{"compound": "Ru2As3P", "space_group": "Pm", "method": "PET-MAD-S 1.6 (machine-learned potential)", "atomic volume [Å³/atom]": 16.3}